DFT results

NaLiSnF₆ in P312, at the lattice parameters of NaLiTiF₆ by QSGW → calculated E_gap 11.92 eV
AgGa₃ in P4/mmm by PBEsol+D3(BJ) (remark: doubtful: it includes the strain energy of another functional's geometry) → heat of formation -0.02 eV per atom